compound	symmetry	case	functional	remark	result
rhombohedral CuLaO$_3$	-	-1% biaxial strain parallel to (0001)	PBEsol+DMFT	-	largest long-lived d-shell local moment in the paramagnetic state 0.105 Bohr magnetons; maximum instantaneous local moment of a d shell 0.942 Bohr magnetons; ratio of the quasiparticle effective mass to the band mass 1.315
tetragonal GaFe$_8$N$_4$	I4/m, #87	-	PBEsol+DMFT	-	largest long-lived d-shell local moment in the paramagnetic state 1.526 Bohr magnetons; maximum instantaneous local moment of a d shell 2.344 Bohr magnetons; ratio of the quasiparticle effective mass to the band mass 2.919
tetragonal Pd$_2$MnTa	I4/mmm, #139	-	PBEsol+DMFT	not the ground state	largest long-lived d-shell local moment in the paramagnetic state 2.789 Bohr magnetons; maximum instantaneous local moment of a d shell 3.133 Bohr magnetons
tetragonal SnNi$_4$Sb	P4mm, #99	[001]–[110] shear strain: +4.5%	PBEsol+DMFT	-	largest long-lived d-shell local moment in the paramagnetic state 0.089 Bohr magnetons; maximum instantaneous local moment of a d shell 0.979 Bohr magnetons; ratio of the quasiparticle effective mass to the band mass 1.426
tetragonal CuSrO$_2$	-	-	PBEsol+DMFT	-	largest long-lived d-shell local moment in the paramagnetic state 0.169 Bohr magnetons; maximum instantaneous local moment of a d shell 0.753 Bohr magnetons; ratio of the quasiparticle effective mass to the band mass 1.618
PtNi3SiGe	P-6m2	-	PBEsol+DMFT	-	largest long-lived d-shell local moment in the paramagnetic state 0.106 Bohr magnetons; maximum instantaneous local moment of a d shell 0.993 Bohr magnetons; ratio of the quasiparticle effective mass to the band mass 1.369
trigonal V$_2$Li$_2$Se$_3$S	P3m1, #156	-	PBEsol+DMFT	-	largest long-lived d-shell local moment in the paramagnetic state 0.147 Bohr magnetons; maximum instantaneous local moment of a d shell 1.891 Bohr magnetons
tetragonal Ni$_9$Co$_2$As	P4/mmm, #123	-2.4% equibiaxial strain in (001), other strain components zero	PBEsol+DMFT	-	largest long-lived d-shell local moment in the paramagnetic state 1.242 Bohr magnetons; maximum instantaneous local moment of a d shell 1.730 Bohr magnetons; ratio of the quasiparticle effective mass to the band mass 2.441